Simulation summary

Task: estimate the DD-r²SCAN result for a vacancy of Zr in HfZrO4 (Pc) (net spin 1 μB at charge -1 and 0 μB at charge -2) (remark: such values missed their lab check).
Answer: E_rel (q = -1, from the q = -2 geometry) 1.54 eV, mean number of phonons emitted (Huang–Rhys factor) on relaxing in charge state -1 from the charge -2 geometry 37, effective phonon energy ħΩ in charge state -1, along the -1/-2 configuration coordinate 37 meV, E_rel (q = -2, from the q = -1 geometry) 1.64 eV, mean number of phonons emitted (Huang–Rhys factor) on relaxing in charge state -2 from the charge -1 geometry 37 and effective phonon energy ħΩ in charge state -2, along the -1/-2 configuration coordinate 40 meV

Q: What does r²SCAN+rVV10 give for tetragonal (P42/nmc) ZrO2 with Sr on 3.12% of the cation sites and compensating vacancies on 1.56% of the O sites (clamped to the polar phase's (111) plane at -1% biaxial strain, in its own lowest orientation, one quasi-random Zr31SrO63 cell) (remark: this method missed its lab check)?
A: The energy referenced to the polar Pca21 film is 11.1 meV per formula unit.

Q: What does HSE06 (partly with r²SCAN force constants) + T-matrix and Boltzmann transport give for Ta on Sn's site in rutile SnO2 (P42/mnm) (charge +1, no free-carrier scattering, averaged over directions) (remark: the same calculation in r2SCAN missed its lab check on dopants that give free carriers; the defect's scattering is probably a little low)?
A: The defect concentration for a 10% reduction in lattice thermal conductivity at 300 K is 3.5e+19 cm^-3 and the defect concentration for a 50% reduction in lattice thermal conductivity at 300 K is 6.5e+20 cm^-3.

Task: estimate the scalar-relativistic r²SCAN result for an isolated Cr⁰–Lu⁰ atom pair (lowest-lying electronic state obtained).
Answer: ε_HOMO(R = 2.2 Å) -3.59 eV and ε_HOMO(R = 2.4 Å) -3.33 eV

Task: estimate the CCSD(T)//ωB97X-D3(BJ) result for the dissociation of WO2H into WO2 and H in the gas phase (remark: not checked against measurements; some of this molecule's thresholds have a large triples correction).
Answer: bond strength (BDE, 0 K) 3.24 eV

Task: estimate the DFT (r2SCAN) result for the recoil ejection of F from the surface of fluorinated α-Al2O3(0001), with 15.3 bridging F per nm² (fluorine at the very top of the slab, attached through 2 F–Al bonds, recoiling perpendicularly outward, 0 K, 1.37 nm² cell) (remark: not checked against measurements).
Answer: energy to remove a neutral F atom to infinity without relaxation 7.85 eV

Task: estimate the DFT (r2SCAN) result for the silicon–hafnium complex (Si_{N}–Hf_{Si}) in beta-silicon nitride (P6_3/m, #176) (charge +3, Cs symmetry, local vibrational mode: the 3rd highest of 3 found about its light atoms, mostly of atoms other than the defect's Si, in a phonon gap) (remark: further local modes may be missing; may lie within the host's longitudinal optical band).
Answer: fraction of the mode's kinetic energy on one N atom 1.87 Å from the defect Si atom 0.56, fraction of the mode's kinetic energy on one N atom 1.75 Å from the defect Si atom 0.07, fraction of the mode's kinetic energy on one Si atom 2.48 Å from the defect Si atom 0.04, fraction of the mode's kinetic energy on one N atom 1.66 Å from the defect Si atom 0.04 and fractional contribution of the defect's silicon atom to the kinetic energy of the mode 0.02

Q: What does ωB97M-V//r²SCAN+rVV10 give for atomic S adsorbed on Si(111), with one H on each top Si atom (coverage 0.87 per nm², reacted: SH (with H from the surface, on Si)) (remark: not checked against measurements; other products may be lower)?
A: The adsorption energy with surface reaction, referenced to the gas-phase molecule (exothermic negative) is -3.75 eV.

Task: estimate the PBEsol + SOC + Landauer transport result for a contact between two (0001) faces of TaSi2 in the C40 structure with 6.7 fluorine atoms per square nanometer in between (layers listed bottom to top, close-packed directions aligned) (remark: the same calculation in r2SCAN missed its lab check on sharp joins of pure metals; an idealized interface).
Answer: resistance-area product 5.36 fΩ m², average probability of electron reflection 64.6 % and specific Landauer conductance (per unit area) 0.1205 ×10¹⁵ S/m²

Task: estimate the DFT (r2SCAN) result for an O atom (bonded to 1 In and 2 Ga; 3.34 Å from the defect) at interstitial H (charge -1; as a hydroxyl; nearest metals Ga at 2.3 Å, In at 2.5 Å, In at 2.8 Å, In at 3.1 Å and In at 3.4 Å) in amorphous In-Ga mixed oxide with a molar In-to-Ga ratio of 1:1 (remark: such values missed their lab check; a learned potential made the glass; metals trap two of the electrons, and in HSE06 such forms are almost never as stable as charge +1; includes a lasting rearrangement of the glass).
Answer: ¹⁷O C_Q 5.94 MHz and quadrupole asymmetry parameter η 0.23

Task: estimate the hybrid DFT (HSE06) result for tungsten at an interstitial site (W_{i}) in t-hafnium oxide (remark: a lower state may be missing; spin-orbit coupling matters here, and is left out; less sure for a partly filled d or f shell; the host's gap may be too narrow; this method missed its lab check).
Answer: transition level ε(+4/+2) measured from the VBM 3.15 eV and transition level ε(+4/+2) measured down from the CBM 3.17 eV

Q: What does RPBE//rev-vdW-DF2 give for cyclo[CH2CH2CHCHCH2CHCHCH]* → cyclo[CH2CHCHCH2CHCHCHCH]* + H* on Cu(111) (remark: not checked against measurements)?
A: The ΔEr (each adsorbed species calculated separately) is 0.90 eV.